r2SCAN run on Eu₅(BO₃)₃Cl (C222₁, #20) finished: calculated energy band gap = 0.40 eV
r2SCAN run on ScIr₂Al (Fm3̄m, #225) finished: ΔE_f = -1.09 eV atom⁻¹
r2SCAN+U run on Mg2NiSbO6 (P21/m) finished: stiffness matrix element C46 = -10.2 GPa
r2SCAN+rVV10 run on As2Te5 (C2/m) finished: arsenic electric field gradient (V_zz) = -8.96 ×10²¹ V/m², (V_xx − V_yy)/V_zz at the As site = 0.38, As quadrupolar coupling constant C_Q (absolute value) = 67.4 MHz, highest pure quadrupole resonance frequency of arsenic = 34.5 MHz
r2SCAN+rVV10 run on Y₅ZnTe₄ (I4/m, #87) finished: zinc electric field gradient (V_zz) = -0.47 ×10²¹ V/m², (V_xx − V_yy)/V_zz at the Zn site = 0.00, Zn quadrupolar coupling constant C_Q (absolute value) = 1.38 MHz, highest pure quadrupole resonance frequency of zinc = 0.413 MHz, tellurium electric field gradient (V_zz) = 4.90 ×10²¹ V/m², (V_xx − V_yy)/V_zz at the Te site = 0.46
r2SCAN run on Rb₆GeF₁₂ (R3̄, #148) finished: ΔE_f = -2.59 eV atom⁻¹
r2SCAN + SOC run on LaCuSnTeSe₂ (Cmcm, #63) finished: r2SCAN-calculated gap including spin-orbit effects = 1.00 eV
r2SCAN+rVV10 run on Na2CuBr4 (C2/m) finished: m_e* = 10.00 m_0
r2SCAN run on Ta₄V₂Au₃C₃ (C2/c, #15) finished: Ta 5d orbital occupancy per atom = 3.9, tantalum 5d band centre (filled states only, Fermi level at zero) = -3.53 eV, V 3d orbital occupancy per atom = 3.8, vanadium 3d band centre (filled states only, Fermi level at zero) = -2.38 eV, Au 5d orbital occupancy per atom = 9.5, gold 5d band centre (filled states only, Fermi level at zero) = -4.98 eV
r2SCAN + SOC run on Na₆CrH₈ (Fm3̄m, #225) finished: orbital magnetic moment of chromium with spins along the a axis = -0.015 Bohr magnetons
r2SCAN run on Rb₂ZnSn (Cmcm, #63) finished: Rb 4p orbital occupancy per atom = 6.0, Rb 4p-band center vs. VBM (occupied states) = -12.68 eV, Zn 3d orbital occupancy per atom = 10, Zn 3d-band center vs. VBM (occupied states) = -7.14 eV, Sn 5s orbital occupancy per atom = 1.7, Sn 5s-band center vs. VBM (occupied states) = -6.51 eV
r2SCAN shifted to the HSE06 gap run on Ti₂RuPdSb₂ (I4̄2d, #122) finished: refractive index perpendicular to the c axis at 589 nm = 5.73, refractive index n_c at 589 nm = 6.11